Calculations on the reaction Hf(NMe2)4 → HfC8H24N4(H)* (in which the surface's O-H bond parts, with what it took from the surface in brackets; Hf(NMe2)4 = tetrakis(dimethylamido)hafnium) at a full inhibitor layer of ethanethiol (bound by EtSH + OH* → C2H5S* + H2O; 3.3 per nm²) on amorphous HfO2 with 6.7 OH per nm² (1.19 nm² cell, gas at 10 Pa) with transition-state theory on r2SCAN+rVV10 (remark: not checked against measurements; an unconfirmed saddle; one patch of a glass that a learned potential made; with estimated vibrations) yield a log10 of the reverse rate constant in s⁻¹ at 250 °C of 9.2 and a log10 of the site-normalized forward reaction rate in s⁻¹ at 250 °C, treating the reaction as irreversible of 0.6.
With r2SCAN-D4/SMD//B3LYP-D4, we obtain for water attack in the aqueous phase that breaks the Si–Si bond of SiF2-Si on a (100)-type edge of a ten-atom silicon cage passivated with hydrogen (associative route in pure H₂O, 3 explicit waters in addition to the reactants) (remark: this method missed its lab check; the change with temperature is unreliable) a log10 k (Eyring, per bond, k in s⁻¹, 80 °C, pure water) of 3.6 and a log10 k (Eyring, per bond, k in s⁻¹, 160 °C, pure water) of 3.8.
With PBEsol ΔSCF on r2SCAN+rVV10 geometries, we obtain for an O atom (in C2H3O2; bonded to C; accepting an H bond from O) of reacted acetic acid (split into C2H3O2 (on Al) and H (on O)) on bare (0001) surface of α-Al2O3 (θ = 0.73 nm⁻²) (remark: other products may be lower) an O 1s binding energy (referenced to the vacuum level of the adsorbate-free surface, calibrated to one measured line) of 537.16 eV and an O 1s core-level shift with respect to the substrate line of 1.70 eV.
Calculations on a C atom (bonded to H and 2 C; one of 5 alike) of intact adsorbed PhSH on dried amorphous SiO2, with strained, exposed Si and 1.4 free OH per nm² (coverage 0.69 per nm²) with PBEsol ΔSCF on r2SCAN+rVV10 geometries (remark: not checked against measurements; one small patch, and a learned potential made the glass; the surface is metastable, as it has a lower form) yield a core-level C 1s binding-energy shift (relative to C bonded to H and 2 C in gaseous PhSH, 1.39 and 1.39 Å from its heavy neighbours) of 0.38 eV.
With hybrid DFT (HSE06), we obtain for Dy-doped, O-deficient tetragonal ZrO2 (P42/nmc) with Dy on 18.8% of cation sites and compensating vacancies on 4.69% of O sites (unstressed, disorder represented by a single Zr26Dy6O61 quasirandom cell) (remark: not checked against measurements; the tetragonal cell is distorted, and is tetragonal only on average; nearer to cubic than to tetragonal; 4f levels left out) a calculated electronic band gap (counting any defect levels) of 5.42 eV.
With harmonic transition-state theory on rev-vdW-DF2, we obtain for the reaction cyclo[C(CH3)(Si)CHCHCHCH]* → (MeCp)* + Si* on Si-terminated PtSi(011) (axes b < a < c) (remark: this method missed its lab check on barriers) a lg(k_fwd/s⁻¹) at 200 °C of 6.7, a lg(k_fwd/s⁻¹) at 300 °C of 8.1, a lg(k_fwd/s⁻¹) at 400 °C of 9.2 and a log10 of the backward rate constant in site⁻¹ s⁻¹ at 300 °C and unit coverages of 7.8.
With DD-PBE0, we obtain for substitutional F on the O site in amorphous Ga-Zn-O (Ga:Zn = 5:1) (O site, pre-defect bonds to Ga of 1.85/1.86/1.96 Å, EF = EC, vs. ½F2 and ½O2) (remark: a learned potential made the glass; not checked against measurements; one site in one model; may include the glass's own relaxation) a defect formation energy E^f[X^q] for q = +1 of 0.80 eV and a defect formation energy E^f[X^q] for q = -1 of 0.06 eV.
With r2SCAN+rVV10, we obtain for monolayer puckered SnS (free-standing) containing Ge_Sn (remark: an unsure charge correction; such values missed their lab check) a charge-state transition level (+2/0) referenced to the VBM of -0.25 eV, a charge-state transition level (+2/0) under the CBM of 2.12 eV and a (+2/0) charge transition level relative to the vacuum level of -5.20 eV.
Calculations on the reaction SiHCl(g) + H* → SiH2Cl* (insertion in a surface bond) at a surface Ge atom next to Ge on H-terminated Si(001)-(2×1) (periodic surface cell, 2.36 nm²) with transition-state theory on ωB97M-V//r2SCAN+rVV10 (remark: not checked against measurements; a lower path may exist) yield a base-10 logarithm of the rate constant (s⁻¹) at 800 °C, with the adsorbed state as the initial state of 11.6 and a base-10 logarithm of the rate constant (s⁻¹) at 1000 °C, with the adsorbed state as the initial state of 11.8.
With transition-state theory on r2SCAN+rVV10, we obtain for the reaction Zr(NMe2)4 → Zr(NMe2)3* + NMe2* (Zr(NMe2)4 = tetrakis(dimethylamido)zirconium) at a full inhibitor layer of (dimethylamino)trimethylsilane (bound by SiMe3(NMe2) + H* → SiC3H9* + C2H7N; 3.0 per nm²) on monoclinic ZrO2(-111), hydroxylated (4.5 bridging OH per nm²) (lateral cell area 1.33 nm², under 10 Pa of gas) (remark: not checked against measurements; a higher saddle may lie on the way; from a constrained structure, not a true saddle; other bonds change too; with estimated vibrations) a log10 of the reverse rate constant in s⁻¹ at 250 °C of -3.8.
Calculations on In-site Ti in zinc blende InAs (in the q = +1 charge state) with DFT (PBEsol) yield a separation between the titanium atom and each of its 4 nearest arsenic atoms of 2.49 Å.
Calculations on the gas-phase bond fission of PtBr2(CO) yielding PtBr(CO) + Br with CCSD(T)//ωB97X-D3(BJ) (remark: not checked against measurements; includes a large, rough spin-orbit shift) yield a dissociation energy at 0 K of 2.19 eV.
With DFT (LDA), we obtain for polar orthorhombic (Pca21) Hf0.5Zr0.5O2 with Er on 6.25% of the cation sites and compensating vacancies on 1.56% of the O sites ((001) film at 0% biaxial strain, one quasi-random Hf15Zr15Er2O63 cell, single domain, axis 1 the long one and 3 along the polarization as counted from fluorite) (remark: not checked against measurements) a stiffness matrix element C44 of 85 GPa, a stiffness matrix element C55 of 86 GPa and a stiffness matrix element C66 of 122 GPa.
Calculations on the gas-phase dissociative ionization e⁻ + LuH2 → LuH⁺ + H + 2 e⁻ with CCSD(T)//ωB97X-D3(BJ) (remark: not checked against measurements) yield a thermochemical reaction threshold ΔE(0 K) of 8.89 eV.
With harmonic transition-state theory on optB88-vdW//rev-vdW-DF2, we obtain for the reaction cyclo[CCCHCHCH]* → CHCHCHCC* on Al-terminated θ-CuAl2(001) (remark: the same calculation in rev-vdW-DF2 missed its lab check on barriers) a log10(k_−1/s⁻¹), reverse step, T = 300 °C of 6.0.
With r2SCAN-D4//ωB97X-D3(BJ), we obtain for gaseous WO2(OH) (name: hydroxodioxotungsten) (remark: not checked against measurements) an IE_v of 9.71 eV, an adiabatic ionization potential of 9.05 eV, an electron affinity (vertical) of 1.77 eV, an adiabatic electron affinity of 1.95 eV and an anion vertical detachment energy of 2.08 eV.
With r2SCAN-D4//ωB97X-D3(BJ), we obtain for the Br⁻ + MoBr4⁺ ion-pair channel of gas-phase MoBr5 under electron impact (remark: not checked against measurements) a thermochemical reaction threshold ΔE(0 K) of 6.32 eV.
With HSE06 ΔSCF on r2SCAN+rVV10 geometries, we obtain for a surface N atom (bonded to 3 Si; 3.2 Å below the surface's top heavy atom) of a-Si3N4 with 4.3 NH2/nm² and 4.3 NH/nm² (remark: its lab check passed, but had no case like this; one small patch, and a learned potential made the glass; the surface is metastable, as it has a lower form) a N 1s ionization potential (IP, relative to vacuum, aligned to one experimental line) of 400.49 eV.
With ωB97M-V//ωB97X-D3(BJ), we obtain for gaseous W(CO)2(NH3)⁻ (anion of: amminedicarbonyltungsten) a ground-state multiplicity of 2.
Calculations on the transition state of the gas-phase oxygen transfer MoCl4 + N2O → MoOCl4 + N2 (triplet path) with ωB97X-D3(BJ) yield an abs(ν_imag) of 800 cm^-1, a Hirshfeld charge of the first reactant fragment of 0.15 e and an α minus β electron population on the first reactant's atoms of 1.24.
Calculations on F_O in low-density a-InGaZnO4 (5.53 g/cm³) (oxygen position formerly bound to four indium atoms at 2.13, 2.16, 2.22 and 2.34 Å, Fermi level at the bottom of the conduction band, relative to half a molecule each of F2 and O2) with HISS (remark: a learned potential made the glass; not checked against measurements; one site in one model; the ion has left its site, so it's more like an interstitial near a neutral vacancy; includes a lasting rearrangement of the glass) yield a defect formation energy E^f[X^q] for q = -1 of -0.67 eV.
Calculations on the [001]-oriented step edge on the (110) face of Mo (space group Im-3m, cubic) (no reconstruction, monolayer-high, from the (310) vicinal surface with 4.4 Å wide terraces) with LDA on rescaled PBEsol geometries (remark: the same calculation in r2SCAN+rVV10 missed its lab check) yield a step formation energy E_step per unit cell along the step of 663 meV and a formation energy per unit length of step edge of 213.0 meV/Å.
Calculations on gas-phase dissociative attachment (e + AsH2(OH) → OH⁻ + AsH2) with PBE0-D3(BJ)//ωB97X-D3(BJ) (remark: not checked against measurements) yield a thermochemical reaction threshold ΔE(0 K) of 1.58 eV.
Calculations on CH2CH* → CH2* + CH* on the Si-terminated (10-11) surface of hexagonal MoSi2 with optB88-vdW//rev-vdW-DF2 (remark: the same calculation in rev-vdW-DF2 missed its lab check) yield an ETS − EIS, with the adsorbed reactant as initial state of 1.03 eV.
Calculations on [Mn(HO2)(H2O)5]⁺(aq) = [Mn(HO2)(OH)(H2O)4](aq) + H⁺(aq) (ligand, in any protonation state: peroxide) with LC-ωPBE-D3(BJ)/SMD//B3LYP-D4 with no outer waters and a literature proton hydration energy (remark: the same calculation in ωB97M-V/SMD missed its lab check; the method's mean absolute error on like measurements is 4.1 log units) yield an acid dissociation exponent at 25 °C of 14.7.
With PBEsol on r2SCAN geometries, we obtain for Ta substituting for Ti at the (001) stacking fault in TiSi2 (space group Fddd, orthorhombic) (R = 1/4[110], b < a < c setting) (remark: not checked against measurements) an E_seg at the site nearest the fault plane, negative for binding of -0.054 eV.
With DFT (r2SCAN), we obtain for an O atom (of a hydroxyl; neighbours Zn at 2.07 Å (which has 4 O), Zn at 2.11 Å (4 O), In at 2.23 Å (5 O); H at 0.992 Å; 0.99 Å from the defect) at interstitial H (charge -1; as a hydroxyl; nearest metals Zn at 2.1 Å, In at 2.4 Å, Zn at 2.5 Å, Zn at 2.6 Å and Zn at 2.9 Å) in amorphous In-Ga-Zn oxide (In:Ga:Zn = 5:1:6) (remark: such values missed their lab check; a learned potential made the glass; the structure isn't a minimum in HSE06; it may ionize in a larger cell; metals trap two of the electrons, and in HSE06 such forms are almost never as stable as charge +1; includes a lasting rearrangement of the glass) a ¹⁷O QCC (C_Q) of -4.22 MHz and an EFG asymmetry parameter η of 0.46.
With RPBE-D3//r2SCAN+rVV10, we obtain for HfCl4 on OH-terminated 4H-SiC(0001), all top-layer Si dangling bonds capped by OH (molecular adsorption, coverage 1.02 nm⁻²) (remark: not checked against measurements; an idealized termination) an Ead (negative values indicate attraction to the surface) of -0.41 eV.
With DLPNO-CCSD(T)/CBS//B3LYP-D4 plus ωB97M-V/SMD solvation, we obtain for the process H2O2 + Ge(OH)4 → H2O + Ge(OH)3(OOH) in the aqueous phase (pure water as a continuum only, non-dissociated solutes at 1 mol/L) (remark: checked against only a few measurements) a Gibbs free energy of reaction at 25 °C of 19.6 kJ/mol.
Calculations on an S atom (bonded to 3 Mo at 2.39 Å; 1.6 Å into the monolayer MoS2 from the interface) in a stack of non-crystalline Al2O3 on top of a single MoS2 monolayer with PBEsol ΔSCF on HSE06+D3(BJ) geometries (remark: atoms' shifts narrowly missed their lab check; one small model of the interface) yield a core-level S 2p binding-energy shift (relative to the mean line inside the monolayer MoS2) of 0.00 eV, an initial-state part of the S 2p shift (relative to the mean line inside the monolayer MoS2) of 0.00 eV and a final-state (screening) part of the S 2p shift (relative to the mean line inside the monolayer MoS2) of 0.00 eV.
With r2SCAN-D4//ωB97X-D3(BJ), we obtain for gas-phase CO⁺ formation via e⁻ + CoH(CO) → CoH + CO⁺ + 2e⁻ (remark: not checked against measurements; the double hybrid and the other functionals disagree) a thermochemical reaction threshold ΔE(0 K) of 15.78 eV.
With r2SCAN-D4//PBE0-D3(BJ), we obtain for the gas-phase reaction GeMe(OMe)3 → Ge(OMe)3 + Me a bond dissociation enthalpy at 298 K of 304.7 kJ/mol.